Simulation summary

1. YScAlN3 (P3m1), +0.8% uniaxial strain along [1-100]: DFT (PBE) lattice parameter a 3.226 angstrom, cell parameter along the c axis 7.765 angstrom, mass per unit volume 4.841 g/cm^3, mean distance to the closest neighbouring atom 2.224 angstrom, shortest Y–neighbor distance in the first coordination shell 2.360 angstrom, largest Y–ligand distance in the first coordination shell 2.372 angstrom
2. Li3SnC2 (Imm2), at 2 GPa: vdW-DF-C09 cell volume per atom 16 A^3/atom
3. nickel selenide, two-dimensional crystal: DFT-LDA formation energy from the elements 0.0 eV/atom
4. WPI, two-dimensional crystal: DFT (PBEsol) (remark: doubtful) density of states within about 0.2 eV of the Fermi energy 0.509 states/eV per atom
5. NbVO5 (Pnma), +2.4% biaxial strain in the (001) plane: DFT (PBEsol) cell volume per atom 17 A^3/atom
6. PbZnO2 (Pmma), on the lattice of SnZnO2: rVV10 m_e* 0.43 m_e
7. ordered InSe0.5S0.5 (Pmn21): DFT-LDA calculated energy band gap 0.5 eV
8. ordered Ga0.25Al0.75As0.25Sb0.75 (Cm), +1% biaxial strain in the (100) plane: HSE06@PBE calculated minimum direct band gap 0.940 eV
9. zinc chloride (Pnnm): DFT (PBEsol) mass per unit volume 3.717 g/cm^3, mean distance to the closest neighbouring atom 2.389 angstrom, lattice parameter a 5.694 angstrom, unit-cell edge length b 6.067 angstrom, cell parameter along the c axis 3.525 angstrom, ⟨d⟩ from the Zn site to its 6 NNs 2.455 angstrom; vs measured: ZnCl2 (phase not stated): density 2.9 g/cm³ (298 K)
10. BaGaGeH (P3m1), on the lattice of SrGaGeH: MACE-MPA-0 (machine-learned potential) shear modulus (VRH average) 39.89 GPa, VRH Young's modulus 102.1 GPa, elastic stiffness constant C11 148.1 GPa, elastic stiffness constant C12 57.32 GPa, elastic stiffness constant C13 53.90 GPa, elastic stiffness constant C33 91.74 GPa
11. Zr2Sn3O10 (Cmmm): rigid-ion Morse (force field) bulk modulus 231 GPa
12. ordered Mo0.5W0.5O3 (P4mm), -1.6% biaxial strain in the (001) plane: DFT (PBE) mean in-plane stress σ_∥ (positive = tensile) -5.562 GPa